Calculated properties

At the hybrid DFT (HSE06) level, P at the Si position paired with Ti at the Hf position in hafnon (HfSiO4) (charge -1, spin 1, about Cs symmetry, nucleus: O with 1 Si at 1.61 Å, 1 Hf at 2.13 Å and 1 Ti at 2.22 Å, 2.22 Å from the atom with the most spin) shows a principal ¹⁷O hyperfine value (smallest in size) of 3.08 MHz, a principal ¹⁷O hyperfine value (middle in size) of 3.28 MHz, a principal ¹⁷O hyperfine value (largest in size) of 3.88 MHz and a core-polarization part of the isotropic ¹⁷O hyperfine coupling of -0.01 MHz.

According to DFT-PBEsol, N diffusion along the Σ5 (001) twist grain boundary in bcc Mo (remark: the same calculation in r2SCAN missed its lab check) has an energy of the substitutional N above the most stable state of N there of 1.91 eV and an energy of the interstitial N above the most stable state of N there of 0.00 eV.

According to r2SCAN+rVV10, the band of the Al-O stretch of OH bonded to Al (2 modes per cell) at the reacting site after the step O-H* + MoO2Cl2 → O-MoO2Cl* + HCl on (OH + H)/AlN(10-10) at full coverage (one OH atop each surface Al, one H atop each surface N) (in-plane cell area of 0.9 nm²) (remark: the product may have lower forms) has a harmonic wavenumber of the band's lowest mode of 774 cm-1, a harmonic wavenumber of the band's highest mode of 794 cm-1, a harmonic wavenumber (as seen by a field normal to the surface) of 783 cm-1 and a harmonic wavenumber (as seen by a field parallel to the surface) of 778 cm-1.

According to r2SCAN on HSE06 geometries, interstitial Mo in 4H-SiC (space group P63mc) (4H polytype, charge +1, spin 1/2, about C3v symmetry, nucleus: Si with 4 C at 1.86 to 1.89 Å, 4.91 Å from the atom with the most spin, mean of 3 alike) (remark: the isotropic part lacks core polarization) has an isotropic ²⁹Si hyperfine coupling a of -6.31 MHz and an axial ²⁹Si hyperfine coupling b (A∥ = a + 2b) of -0.39 MHz.

According to RPBE//rev-vdW-DF2, Cu(P(CH3)3)(acac) adsorbed on Al/Cu-terminated θ-CuAl2(101) (acac: acetylacetonate) (remark: the same calculation in rev-vdW-DF2 missed its lab check on binding energies; some starts fell apart, so it may be short-lived) has a harmonic free energy of adsorption at 10 Pa (200 °C) of 0.59 eV, a harmonic free energy of adsorption at 10 Pa (300 °C) of 0.89 eV and a harmonic free energy of adsorption at 10 Pa (400 °C) of 1.19 eV.

At the r2SCAN with semicore states level, a Zn atom (bonded to 4 O at 1.91 to 2.08 Å) (the lower in coupling of 2 such) in amorphous Ga-Zn oxide (Ga:Zn = 1:1) (defect-free, quenched sample 8) (remark: such values missed their lab check; a learned potential made the glass) shows a quadrupole coupling C_Q of ⁶⁷Zn of -21.1 MHz.

According to DFT (r2SCAN), CdSe (space group F-43m) (in tension along [100], other stresses relaxed) (remark: past the first instability in r2SCAN) has a true tensile stress (at 27.5% tensile strain) of 12.1 GPa, a true tensile stress (at 30% tensile strain) of 13.4 GPa, a true tensile stress (at 32.5% tensile strain) of 14.6 GPa, a true tensile stress (at 35% tensile strain) of 15.7 GPa, a true tensile stress (at 37.5% tensile strain) of 16.7 GPa and a true tensile stress (at 40% tensile strain) of 17.6 GPa.

At the r2SCAN molecular dynamics level, one impact of a neutral 50 eV Ar atom on α-quartz (SiO2) (0001) with 9.7 geminal silanols per nm² and 2.8 per nm² of added HF (incident along the normal, on a line that passes 1.49 Å from H 2.4 Å above the top and 1.65 Å from O 1.6 Å above the top, slab at 0 K) (remark: not checked against measurements; a longer run might end differently; one trajectory, not a mean) shows a relaxed depth of the Ar that stays (below the host's highest atom, negative above it) of -1.8 Å, a distance from the Ar that stays to the nearest H atom (after relaxing) of 2.99 Å, a number of the slab's bonds left broken (between the atoms that remain, after relaxing) of 3 and a number of new bonds in the slab (between the atoms that remain, after relaxing) of 3.

At the RPBE//rev-vdW-DF2 level, H2 adsorbed on the CH3-precovered Al-terminated RuAl(100) surface (7.4 CH3/nm²) (in-plane cell area 1.07 nm²) (remark: the same calculation in rev-vdW-DF2 missed its lab check on clean surfaces; a stray imaginary mode, so a lower structure may lie near) shows an adsorption energy (negative if bound) of 0.01 eV and a change in adsorption energy from the clean surface (positive if weaker) of 0.00 eV.

According to harmonic transition-state theory on rev-vdW-DF2, the reaction Sc(CH3NCH2)* → Sc* + CH3NCH2* on Sc/Si-terminated ScSi(010) (axes c < a < b) (remark: this method missed its lab check on barriers) has a log10 of the forward rate constant in s⁻¹ (200 °C) of -5.8, a log10 of the forward rate constant in s⁻¹ (300 °C) of -2.4, a log10 of the forward rate constant in s⁻¹ (400 °C) of 0.0 and a log10 of the backward rate constant in s⁻¹ (300 °C, per site at unit coverages) of 10.6.

According to hybrid DFT (HSE06), a Mg-vacancy complex in C (space group Fd-3m, no. 227) (charge -1, spin 3/2, about C2h symmetry, nucleus: C with 4 C at 1.53 to 1.55 Å, 2.41 Å from the atom with the most spin, mean of 4 alike, the lower in isotropic coupling's size of 2 such) (remark: the ground state is unsure) has a principal ¹³C hyperfine value (smallest in size) of 5.33 MHz, a principal ¹³C hyperfine value (middle in size) of 5.39 MHz, a principal ¹³C hyperfine value (largest in size) of 9.03 MHz and a core-polarization part of the isotropic ¹³C hyperfine coupling of -1.11 MHz.

At the r2SCAN+rVV10 on rev-vdW-DF2 geometries level, an ordered monolayer of the sulfonic acid C10H5F17O3S (R-SO3H → RSO3* + H*, R = 1H,1H,2H,2H-perfluorodecyl, H* on a surface anion) on bare α-Al2O3(1-102) (3.08 molecules per nm², 3 per cell) (remark: this kind of calculation missed its lab check; such changes were mostly too negative) shows a change in work function on coating (the step in the vacuum level, with no band bending) of 0.66 eV.

At the rev-vdW-DF2 level, the band of the Mo-O stretch of O bonded to Cu and Mo (one mode per cell) at the reacting site after the step MoO2Cl2 → MoO2Cl* + Cl* on adsorbate-free Cu(110) (in-plane cell area of 1.1 nm²) (remark: not checked against measurements; the product may have lower forms) shows an infrared intensity (per cell, field normal to the surface) of 10 km/mol.

According to r2SCAN on r2SCAN+rVV10 geometries, a C atom (bonded to 2 H, C and Zn) of intact adsorbed ZnEt2 on hydroxylated (0001) surface of wurtzite ZnO with 5.6 bridging OH groups per nm² (at a coverage of 0.92/nm²) (remark: the slab has an unscreened polarization field; at best metastable, as a reacted form is lower; a bond of the surface opens) has a Bader charge of C (ground state) of -0.38 e, a Bader charge of C (with the core hole, counting its charge) of -1.16 e and an adsorbate's gain of Bader electrons with the core hole (which overstates the charge transfer) of 0.24.

According to PBEsol on r2SCAN+rVV10 geometries, an unsupported (111) nanosheet comprising 6 cationic layers of orthorhombic Pca21-HfO2 (P along c, +P face capped with 1 OH⁻ and −P face with 1 H⁺, 2 Y substituting Hf plus 1 O vacancy per 45 Å² cell, dopants in the top cation layer of the +P face) (remark: the same calculation in r2SCAN+rVV10 missed its lab check; includes a lasting rearrangement of the host) has a segregation energy from the film's middle (negative if favorable) of -1.158 eV per Y.

According to HSE06 on r2SCAN geometries, a Ga atom (bonded to 5 O; 3.80 Å from the defect) at an O vacancy holding one H (charge +1; as H on metal; the missing O was bonded to 1 In, 1 Ga and 1 Zn; nearest metals In at 1.7 Å, Zn at 2.1 Å, Ga at 2.4 Å, In at 3.2 Å and In at 3.4 Å) in amorphous indium gallium zinc oxide with an atomic ratio of In:Ga:Zn = 2:3:1 (remark: such values missed their lab check; a learned potential made the glass; includes a lasting rearrangement of the glass; the sign means little, as η is near 1) has a quadrupole coupling C_Q of ⁷¹Ga of 10.8 MHz.